Calculated properties

Crystal & Space group & Case & Functional & Remark & Result \\
\hline
Pb2GeSe4 & P21/m & lattice parameters set to Ba2GeSe4 values & r2SCAN meta-GGA & doubtful & hole effective mass (harmonic mean over directions) 0.556 m₀ \\
Ti4SnS10 & C2/m & - & r²SCAN+D3(BJ) & doubtful & hole effective mass (harmonic mean over directions) 0.780 m₀ \\
SrBi2PbO6 & R3 & - & r2SCAN meta-GGA & - & hole effective mass (harmonic mean over directions) 6.395 m₀; optical transition energy (median) 5.848 eV \\
Ba5BiAsO2 & Cm & - & r2SCAN meta-GGA & doubtful & hole effective mass (harmonic mean over directions) 1.250 m₀ \\
BaLaAlO4 & Imma & - & DFT (PBEsol) & - & hole effective mass (harmonic mean over directions) 1.512 m₀ \\
Si4H8N2S2 & C2/c & -3% biaxial strain in the (100) plane & r²SCAN+rVV10 & - & hole effective mass (harmonic mean over directions) 3.905 m₀; elastic strain energy 1.522 meV per atom; average in-plane normal stress (+ tensile, − compressive) -0.627 GPa \\
HgMgS2 & R3m & - & DFT (PBEsol) & - & hole effective mass (harmonic mean over directions) 0.265 m₀; VRH shear modulus G 16.50 GPa; Young's modulus E in the Hill approximation 45.25 GPa; elastic tensor component C11 88.87 GPa; elastic tensor component C12 49.65 GPa \\
Li4HfS4 & I-42m & - & DFT-LDA & - & hole effective mass (harmonic mean over directions) 1.371 m₀ \\
RuBi4Br2 & I4/m & - & vdW-DF-cx & doubtful: the cell's symmetry or starting geometry may have kept it from a lower structure & hole effective mass (harmonic mean over directions) 2.500 m₀ \\
CdZn4Se3Te2 & Cm & -0.8% biaxial strain in the (001) plane & DFT (PBEsol) & doubtful & hole effective mass (harmonic mean over directions) 0.460 m₀ \\
COS & R3m & +2% biaxial strain in the (10-10) plane, other dimensions held & HSE06+D3 & doubtful & hole effective mass (harmonic mean over directions) 4.261 m₀ \\
alpha-O & - & ε_biax = -1.5% in the (100) plane & DFT-LDA & doubtful & hole effective mass (harmonic mean over directions) 4.447 m₀ \\
zinc-blende SiGe & F-43m & - & rSCAN & - & hole effective mass (harmonic mean over directions) 0.155 m₀ \\
PbB2S4 & I422 & - & DFT (PBEsol) & doubtful & hole effective mass (harmonic mean over directions) 0.583 m₀ \\
PbFBr & Cmcm & - & r²SCAN+rVV10 & doubtful & hole effective mass (harmonic mean over directions) 0.518 m₀ \\
Ba4PbO5 & I4/m & - & DFT (PBEsol) & - & hole effective mass (harmonic mean over directions) 0.779 m₀; VRH shear modulus G 37.86 GPa; Young's modulus E in the Hill approximation 98.35 GPa; elastic tensor component C11 138.9 GPa; elastic tensor component C12 55.74 GPa \\